Computed values

[r2SCAN] Au2ZnAl (C2/m, monoclinic): color coordinate L* = 89, CIELAB a* = 0.00, CIE b* = 0.00, CIELAB chroma = 1
[r2SCAN] MgAu5Ge (P4/mmm, tetragonal): color coordinate L* = 87, CIELAB a* = -1, CIE b* = 15, CIELAB chroma = 15
[r2SCAN] Ca2Rh5Ge4 (Fmmm, orthorhombic): color coordinate L* = 77, CIELAB a* = 1, CIE b* = 8, CIELAB chroma = 8
[r2SCAN] NdNiIn4 (Cmcm, orthorhombic): color coordinate L* = 82, CIELAB a* = -1, CIE b* = 0.00, CIELAB chroma = 1
[r2SCAN] Sc6Ru5In (Immm): color coordinate L* = 73, CIELAB a* = 3, CIE b* = 5, CIELAB chroma = 6
[r2SCAN+rVV10] AuSn4Te5 (I4/mmm, tetragonal): color coordinate L* = 89, CIELAB a* = 1, CIE b* = 4, CIELAB chroma = 4
[r2SCAN] Sr2PdAuN (P4/mmm): color coordinate L* = 67, CIELAB a* = 7, CIE b* = -3, CIELAB chroma = 7
[r2SCAN] Sr2AuSi (Amm2, orthorhombic): color coordinate L* = 72, CIELAB a* = -3, CIE b* = 16, CIELAB chroma = 16
[r2SCAN] InNbS2 (P6_3/mmc, hexagonal): color coordinate L* = 70, CIELAB a* = -5, CIE b* = -6, CIELAB chroma = 8
[r2SCAN] Y2Al3Si4 (Cmce, orthorhombic): color coordinate L* = 84, CIELAB a* = 0.00, CIE b* = 2, CIELAB chroma = 2
[r2SCAN] Ba2Rh3IrSn4 (P-4m2, tetragonal): color coordinate L* = 78, CIELAB a* = -4, CIE b* = 8, CIELAB chroma = 8
[r2SCAN] SrY5Ag6 (Cmmm): color coordinate L* = 68, CIELAB a* = 11, CIE b* = 3, CIELAB chroma = 12
[r2SCAN] Mg2CuGa6 (C2/m, monoclinic): color coordinate L* = 91, CIELAB a* = 0.00, CIE b* = 0.00, CIELAB chroma = 1
[r2SCAN] Y2Al3Sn (Pmm2, orthorhombic): color coordinate L* = 79, CIELAB a* = 2, CIE b* = 5, CIELAB chroma = 5
[r2SCAN] Ti2PdAl (P4/mmm, tetragonal): color coordinate L* = 76, CIELAB a* = 3, CIE b* = 3, CIELAB chroma = 4
[r2SCAN] Ba2Ag3AlGe4 (P-4m2, tetragonal): color coordinate L* = 72, CIELAB a* = 1, CIE b* = -5, CIELAB chroma = 5
[r2SCAN] CuAu5 (C2/m): color coordinate L* = 81, CIELAB a* = 7, CIE b* = 11, CIELAB chroma = 14
[r2SCAN] Mg7In2Ga2 (C2/m): color coordinate L* = 92, CIELAB a* = 0.00, CIE b* = -1, CIELAB chroma = 1
[r2SCAN] Mg2RuB6 (Pbam, orthorhombic): color coordinate L* = 68, CIELAB a* = -1, CIE b* = -2, CIELAB chroma = 3
[r2SCAN] MgZrTi2 (P4mm, tetragonal): color coordinate L* = 83, CIELAB a* = 1, CIE b* = 2, CIELAB chroma = 2
[r2SCAN] Sr2IrPtAl4 (Amm2, orthorhombic): color coordinate L* = 76, CIELAB a* = 3, CIE b* = 14, CIELAB chroma = 14
[r2SCAN] LaSbO (C2/m, monoclinic): color coordinate L* = 66, CIELAB a* = -7, CIE b* = -10, CIELAB chroma = 12
[r2SCAN] HfAgAuIn (F-43m): color coordinate L* = 78, CIELAB a* = -3, CIE b* = 2, CIELAB chroma = 4
[r2SCAN] Ag6Zn3Al2 (R-3m, rhombohedral): color coordinate L* = 89, CIELAB a* = 0.00, CIE b* = 1, CIELAB chroma = 1
[r2SCAN] SmCu2Ge2 (I4/mmm): color coordinate L* = 75, CIELAB a* = 4, CIE b* = -1, CIELAB chroma = 4
[r2SCAN] La2Cu3Au (Fmmm, orthorhombic): color coordinate L* = 79, CIELAB a* = 17, CIE b* = 13, CIELAB chroma = 21
[r2SCAN] ZrNbAs (Pnma, orthorhombic): color coordinate L* = 78, CIELAB a* = -1, CIE b* = 4, CIELAB chroma = 4
[r2SCAN] Ti3Nb3Au2 (R32, rhombohedral): color coordinate L* = 85, CIELAB a* = 2, CIE b* = 2, CIELAB chroma = 3
[r2SCAN] Ca2La2PdPt2 (C2/m, monoclinic): color coordinate L* = 71, CIELAB a* = 2, CIE b* = 7, CIELAB chroma = 8
[r2SCAN] CaW2Si2C (P4/mmm, tetragonal): color coordinate L* = 78, CIELAB a* = -4, CIE b* = 6, CIELAB chroma = 7
[r2SCAN] LaMg5Ni (Cmcm, orthorhombic): color coordinate L* = 85, CIELAB a* = 0.00, CIE b* = -1, CIELAB chroma = 1
[r2SCAN] SmRhGe (Pnma, orthorhombic): color coordinate L* = 74, CIELAB a* = -2, CIE b* = 2, CIELAB chroma = 3